Calculated properties

r2SCAN+rVV10 predicts that 1L-MoSeTe/1L-W0.25Mo0.75S2 has an E_bind of 17.65 meV/Å^2, a vdW gap width of 3.658 Å and an interfacial dipole shift of -0.11 eV. hybrid DFT (HSE06) predicts that Se_N at the Pt(311)/GaN(10-10) interface (incorporated dose: 2.02x10^14 at/cm2) (remark: the reference site may not be converged; a lone dopant may differ; an idealized interface; the same calculation in r2SCAN failed its lab check on Si and Ge) has an impurity segregation energy (interface minus bulk GaN) of -3.20 eV. HSE06 + spin-orbit coupling gives the AlP0.1875As0.8125/GaP0.6875As0.3125 heterojunction on a (001) GaAs substrate a conduction band offset ΔEc (positive if lower in AlP0.1875As0.8125) of 0.167 eV, a valence band offset ΔEv (positive if lower in GaP0.6875As0.3125) of -0.470 eV, a computed band gap Eg of AlP0.1875As0.8125 of 1.959 eV and a computed band gap Eg of GaP0.6875As0.3125 of 1.656 eV. r2SCAN+rVV10 predicts that TiSi2(001) (Cmcm) on TlI(111) (remark: this method failed a lab check: work of separation) has a work of interfacial separation of 0.63 J m⁻². DFT (r2SCAN) gives InP(001) with a LaS overlayer a γ_int of 0.14 J m⁻². r2SCAN+rVV10 gives the Ta(110)/1L-α-In2Se3 (tetrahedral In down) contact (remark: the sheet didn't stay whole) a rigid work of separation of 5.527 J m⁻², a height of the monolayer above the substrate surface of 1.934 Å, a contact work function of 4.972 eV and a vacuum level change (sheet-covered minus bare surface) of 0.506 eV. dielectric-dependent PBE0 predicts that amorphous Ge0.9Ga0.1O1.95 on monolayer WSe2 (remark: a learned potential made the glass; this method failed its lab check) has a computed insulator bandgap Eg of 6.626 eV. DFT (r2SCAN) predicts that CdZnTe2(001) with a ScPt overlayer has a γ_int of 0.44 J m⁻².